First-principles data

formula & symmetry & system & theory & remark & result \\
\hline
(111) face of bare rhodium & - & ordered monolayer of the thiol C6H6S (R-SH → RS* + ½ H2, R = phenyl), surface density 3.22 molecules per nm², 1 in each cell & BEEF-vdW on rev-vdW-DF2 geometries & not checked against measurements & reaction energy per molecule (from the uncoated surface and the gas, negative if favourable) -1.38 eV; work function of the uncoated surface 5.37 eV \\
adsorbed Al(CH3)3 on IrAl(110) (mixed Al/Ir termination, CH3 precoverage 7.8 nm⁻²) & - & 1.02 nm² surface supercell & RPBE//rev-vdW-DF2 & a rough estimate, and no saddle; the path's top lies elsewhere & energy to press the molecule through the layer, relative to the gas 3.64 eV \\
Ge (germanium) & - & indium–carbon complex (In_Ge–C_Ge), at the measured lattice, charge -1, atom: In with 1 C at 2.27 Å and 3 Ge at 2.60 to 2.61 Å, part of the defect & r2SCAN ΔSCF & such values missed their lab check, which had only other elements; one k-point can split like atoms by about 0.3 eV & core-level In 3d binding-energy shift (relative to In on Ge's site at charge -1) 0.26 eV; initial-state part of the In 3d shift (relative to In on Ge's site at charge -1) 0.17 eV; final-state (screening) part of the In 3d shift (relative to In on Ge's site at charge -1) 0.09 eV \\
Co-for-Si substitution at the Σ5 (310)[001] STGB of fluorite NiSi2 & - & solute concentration at the boundary of 1 atom/0.92 nm² & RPBE & not checked against measurements; a lower, rearranged form isn't counted; the fracture surfaces are metastable; the cut leaves faces that lie above the crystal's plain ones & Rice-Wang change in the work of separation per solute atom (negative if embrittling) (solute at its most stable site on either fracture surface) 0.09 eV \\
rhombohedral lithium niobate & No. 161 & erbium dopant on a lithium site & r2SCAN with HSE06 band edges + a polaron self-interaction correction & the host's gap is unsure; 4f levels left out & transition level above valence band (+2/+1) 4.41 eV; transition level below conduction band (+2/+1) 0.62 eV \\
m-hafnium oxide & - & vacancy–niobium complex (V_O–Nb_Hf), charge -3, spin 1, on the O site with 3 Hf at a mean 2.08 Å, about C1 symmetry, nucleus: Nb with 4 O at 2.10 to 2.24 Å and 1 Hf at 2.78 Å, part of the defect and with the most spin & DD-PBE0 on HSE06 geometries & the ground state is unsure & net spin on the atom (in its Voronoi cell) 1.478 electrons \\
amorphous indium-zinc oxide (1:2 In:Zn) & - & Zn atom (bonded to 4 O at 1.95 to 2.14 Å), no defects, quench #7 & DFT-r2SCAN & such values missed their lab check; a learned potential made the glass & quadrupole coupling C_Q of ⁶⁷Zn 23.8 MHz; field-gradient asymmetry η 0.38 \\
SiF4* dissociation to SiF3* + F* over Si-precovered, Si-terminated tetragonal WSi2(112) (14.5 adatoms/nm²) & - & 1.24 nm² surface supercell & r2SCAN+rVV10//rev-vdW-DF2 & not checked against measurements; an adsorbed state may be short-lived; the surface itself rearranges; the search may have missed a lower arrangement of the layer & reaction energy (each species adsorbed separately) -1.05 eV \\
initially bare cubic TaN(100), then modified (added F: 7.8 per nm²) & - & recoil ejection of F from the surface, fluorine at the very top of the slab, attached through 1 F–Ta bond, recoiling perpendicularly outward, 0 K, 0.77 nm² cell & DFT-r2SCAN & - & length of its F-Ta bond to the surface (before the kick) 1.89 Å; Bader charge of the kicked F (before the kick) -0.63 e; mean Bader charge of the Ta bonded to it (before the kick) 2.33 e \\
surface-fluorinated monoclinic ZrO2(-111) (F coverage: 18.0 atoms/nm²) & - & reaction Zr(NH2)3* + F* + NH3(g) → Zr(NH2)4* + HF(g) at a top Zr atom (originally bonded to 6 F; already out on the surface, 6.4 Å from its lattice site), for a reconstructed variant of the surface, lateral cell area 1.33 nm² & ωB97M-V//r2SCAN+rVV10 & not checked against measurements; a state may be metastable; includes a rearrangement of the surface; the surface has many rebuilt forms, and lower ones may exist; the surface is metastable, as it has a lower form & reaction energy of the ligand's uptake 0.94 eV \\
aqueous-phase Si–H hydrolysis by H2O in the SiH(SiH3)(OH)-H cluster model of Si & - & +3 explicit H2O, pure H2O, associative & r2SCAN-D4/SMD//B3LYP-D4 & this method missed its lab check & Gibbs energy of the reactant complex relative to the separated reactants (25 °C) 11.2 kJ/mol; Gibbs energy of the intermediate relative to the separated reactants (adduct, 25 °C) 80.1 kJ/mol; Gibbs energy of the second transition state relative to the separated reactants (Si-H breaks and H transfer, 25 °C) 77.5 kJ/mol; Gibbs energy of the product complex relative to the separated reactants (25 °C) -77.3 kJ/mol \\
decomposition of surface-bound HCHO to surface-bound HCO and H on Mo(110) with 12.5 coadsorbed CO per nm² & - & 1.12 nm² surface supercell & harmonic transition-state theory on optB88-vdW//rev-vdW-DF2 & the same calculation in rev-vdW-DF2 missed its lab check on clean surfaces' barriers; the barrier may be too high, as the path starts above the reactants' lowest state & log10 of the forward rate constant in s⁻¹ (200 °C) 7.7; log10 of the forward rate constant in s⁻¹ (300 °C) 8.7; log10 of the forward rate constant in s⁻¹ (400 °C) 9.4; log10 of the backward rate constant in s⁻¹ (300 °C, per site at unit coverages) 6.7 \\
cubic TiC (titanium carbide) & No. 225 & vacancy-mediated iridium diffusion, substitutional on the Ti site, paired with a Ti vacancy, chemical potentials limited by the elemental phases or spontaneous vacancy formation, competing compounds neglected & PBEsol on r2SCAN geometries & the same calculation in r2SCAN missed its lab check; diffusion in real samples may be far faster & activation energy of diffusion with equilibrium vacancies (Ti-rich) 10.83 eV; activation energy of diffusion with equilibrium vacancies (C-rich) 10.16 eV \\
otherwise H-covered Si(001)-2×1 & - & reaction SiH3Cl(g) → SiH2Cl* + H* (dissociative adsorption) at neighbouring atoms of two dimers in one row (bare Si and bare Si), 2.36 nm² cell & r2SCAN+rVV10 & - & Si-Si distance at the transition state (a bond that the reaction forms) 3.04 Å; H-Si distance at the transition state (a bond that the reaction forms) 2.35 Å; Si-H distance at the transition state (a bond that the reaction breaks) 1.51 Å; lower bound on the transition state's imaginary frequency 193 cm-1 \\
amorphous gallium-zinc oxide (5:1 Ga:Zn) & - & Ga atom (bonded to 4 O; 3.71 Å from the defect) at interstitial H (charge +1; as a hydroxyl; nearest metals Ga at 2.4 Å, Ga at 2.4 Å, Ga at 2.8 Å, Zn at 2.9 Å and Ga at 3.0 Å) & DFT-r2SCAN & not checked against measurements; a learned potential made the glass; without the cell's charged background, about 0.2 eV higher per unit of positive charge; with the core hole its sign may differ & initial-state Ga 1s binding-energy shift (relative to its element's mean in the defect-free film) -0.27 eV; initial-state Ga 1s binding-energy shift (relative to the same atom without the defect) 0.01 eV \\
monoclinic ZrO2 & P21/c & Pd on Zr's site, charge +2, spin 1, about C1 symmetry & DFT-HSE06 & a lower, rearranged state exists & net spin on all the O atoms 2.00 electrons; net spin on all the Pd atoms 0.06 electrons; net spin on all the Zr atoms -0.06 electrons \\
interstitial H in amorphous In-Ga-Sn-Zn oxide (In:Ga:Sn:Zn = 2:1:1:2) & - & mean over samples & HSE06 + transition-state theory with r2SCAN prefactors & a learned potential made the glass; the activation energy is too high, to judge by measurements on In-Ga-Zn oxides & log10 of the defect's diffusivity in cm²/s (charge +1, at 100 °C) -18.6; log10 of the defect's diffusivity in cm²/s (charge +1, at 200 °C) -14.9; log10 of the defect's diffusivity in cm²/s (charge +1, at 300 °C) -12.5; log10 of the defect's diffusivity in cm²/s (charge +1, at 400 °C) -10.8 \\
α-Ga2O3 in space group R-3c with Zr on 1.56% of its Ga sites, N(Zr) = 6.5×10²⁰ cm⁻³ & - & periodically repeated neutral dopants, lattice constants fixed at the undoped r2SCAN values, no SOC & DFT-r2SCAN & not checked against measurements & Fermi level above the conduction band edge (undoped host with as many electrons in jellium) 0.885 eV \\
amorphous HfSiO4 & - & reaction Si-O + HCl → Si-Cl + H-O of one molecule with one Si-O bond, at one 1.65 Å bond picked as typical, with the attacked Si bonded to 4 O, and the leaving O to 1 Si and 2 Hf at angles of 125° and 137° to the bond, in the product & r2SCAN+rVV10 & a learned potential made the glass; other bonds change too & Bader charge of the attacked Si 3.17 e; Bader charge of the leaving O -1.30 e; Bader charge of the molecule's Cl -0.74 e; Bader charge of the transferred H 0.65 e \\
gaseous W(O)Et4 & - & name: tetraethyloxotungsten & G0W0@ωB97X-D3(BJ)//ωB97X-D3(BJ) & not checked against measurements & binding energy of occupied level 7 (counted from the highest, with levels of like energy grouped) 12.2 eV; binding energy of occupied level 8 (counted from the highest, with levels of like energy grouped) 12.3 eV; binding energy of occupied level 9 (counted from the highest, with levels of like energy grouped) 12.4 eV; binding energy of occupied level 10 (counted from the highest, with levels of like energy grouped) 12.6 eV; binding energy of occupied level 11 (counted from the highest, with levels of like energy grouped) 12.7 eV; binding energy of occupied level 12 (counted from the highest, with levels of like energy grouped) 13.0 eV \\
a-InGaZnO4 & - & reaction In-O + NH3 → In-NH2 + H-O of one molecule with one In-O bond, one bond picked for a low TS: In–O = 2.12 Å, attacked In CN 6 (O), leaving O with 1 Zn and 2 In, angles to bond 116° and 138°, in the product & r2SCAN+rVV10 & a learned potential made the glass; other bonds change too & distance from the attacked In to the leaving O 2.84 Å; distance from the attacked In to the molecule's N 2.19 Å; distance from the molecule's N to the transferred H 1.86 Å; distance from the leaving O to the transferred H 0.97 Å \\
SiH3N(CH3)2 + TiCl4 → SiH2ClN(CH3)2 + TiHCl3 TS (ligand exchange, gas phase) & - & S = 0 pathway & ωB97X-D3(BJ) & - & Ti-H distance (forming bond) 1.84 Å; Ti-H Mayer bond order (forming bond) 0.41 \\
otherwise bare InAs(110) & - & reaction AsH2C(CH3)3(g) + Cl* → AsHC(CH3)3* + HCl(g) (exchange with a surface group; the molecule's H atom bonds to the surface group's Cl atom, and the rest of the molecule stays on the surface) at a surface In atom, H bonded to a neighbouring As, A = 1.57 nm² per cell & rev-vdW-DF2//r2SCAN+rVV10 & not checked against measurements; a lower path may exist; no saddle was found; the barrier may be largely the molecule's release from another site & activation barrier (from the adsorbed state) 1.54 eV \\
2H-stacked MoS2 (P63/mmc) in which tantalum substitutes for 3.12% of the molybdenum atoms (impurity density 5.8×10²⁰ cm⁻³) & - & layered bulk, periodic dopants (q = 0), undoped r2SCAN+rVV10 cell, w/o SOC & r2SCAN on r2SCAN+rVV10 geometries & not checked against measurements & band velocity relative to the undoped band's (corrected for the array's band folding, at the Fermi surface) 0.98; spectral weight kept by the unfolded band (at the Fermi surface) 85 %; share of the band on Ta (at the Fermi surface) 4.1 %; share of the band on the replaced atom before doping (at the Fermi surface) 2.1 % \\
amorphous InGaZnO_x (In/Ga/Zn molar ratio 10/1/1) & - & O atom (bonded to 4 In; 3.04 Å from the defect) at an O vacancy holding one H (charge -1; as H on metal; the missing O was bonded to 3 In; nearest metals In at 1.8 Å, In at 2.2 Å, In at 2.2 Å, In at 2.9 Å and In at 3.6 Å) & HSE06 on r2SCAN geometries & such values missed their lab check; a learned potential made the glass; it may ionize in a larger cell; metals trap two of the electrons, and in HSE06 such forms are almost never as stable as charge +1 & quadrupole coupling C_Q of ¹⁷O -3.01 MHz \\
Ru(NH2)2F3 + NH3 → Ru(NH2)3F2 + HF (gas-phase protonolysis) & - & - & PW6B95-D3(BJ)//ωB97X-D3(BJ) & the same calculation in ωB97M-V missed its lab check on transition metals' reaction enthalpies & reaction enthalpy at 298 K -1.3 kJ/mol \\
the reaction Ru(CO)5* → Ru(CO)4* + CO* on Al-terminated RuAl(100) precovered with 3.1 CH3CH(CH2)CH3 per nm² & - & 1.61 nm² cell & RPBE//rev-vdW-DF2 & - & energy of the transition state relative to the gas-phase reactant 1.76 eV; energy of the transition state less that on the clean surface, both relative to the gas 2.41 eV \\
MgO (magnesium oxide) & - & fluorine–boron complex (F_O–B_Mg), charge +1, spin 1/2, about Cs symmetry, nucleus: O with 6 Mg at 2.10 to 2.12 Å, 3.0 Å from the atom with the most spin & DFT-HSE06 & - & isotropic ¹⁷O hyperfine coupling a -7.27 MHz; axial ¹⁷O hyperfine coupling b (A∥ = a + 2b) -0.39 MHz; quadrupole coupling eQVzz/h of ¹⁷O 0.40 MHz; field-gradient asymmetry η 0.00; net spin on the atom (in its Voronoi cell) 0.002 electrons; net s spin on the atom (in its PAW sphere) 0.001 electrons \\
SiHCl2 adsorbed on the Cp-precovered, Co/Si-terminated CoSi(100) surface (1.9 Cp/nm²) & - & 1.56 nm² surface supercell & RPBE//rev-vdW-DF2 & the same calculation in rev-vdW-DF2 missed its lab check on clean surfaces; the clean surface's cell may differ in width & change in adsorption energy from the clean surface (positive if weaker) 0.01 eV \\
cubic InP (indium phosphide) & No. 216 & Te_P at the P core of the 30° Shockley partial dislocation, Burgers vector 1/6⟨112⟩, line along ⟨110⟩, glide plane (111), core structure: glide set, with its core atoms paired along the line, one defect per 16.7 Å of line & DFT-r2SCAN & - & distance from Te to its nearest atom (at the core, charge +1) 2.89 Å; Löwdin charge of Te (at the core, charge +1) 0.03 e; distance of its best site from the core's centre (charge +1) 3.6 Å; excess Voronoi volume of its best site in the clean core (charge +1) 5.9 % \\
alpha-alumina & - & vacancy–gallium complex (V_O–Ga_Al), charge +1, spin 1/2, about C1 symmetry, nucleus: Ga with 5 O at 1.90 to 2.06 Å, part of the defect and with the most spin & r2SCAN on HSE06 geometries & this charge is never the stable one & quadrupole coupling eQVzz/h of ⁶⁹Ga 19.2 MHz; net spin on the atom (in its Voronoi cell) 0.320 electrons \\
zinc-blende ZnS(110), with one H2S for each top Zn, a third of them split into SH and H & - & surface Zn atom (bonded to 3 S, and to Cl of the adsorbate; 2.0 Å below the adsorbate-free surface's top heavy atom) beside reacted HCl (split into Cl (on Zn) and H (on S)), coverage 0.82 per nm² & r2SCAN ΔSCF on r2SCAN+rVV10 geometries & its lab check passed, but had no case like this; the surface is metastable, as it has a lower form; its calibration, in a metal, may not carry over; other products may be lower & core-level Zn 2p3/2 binding energy (from the vacuum level of the adsorbate-free surface, calibrated to one measured line) 1026.36 eV \\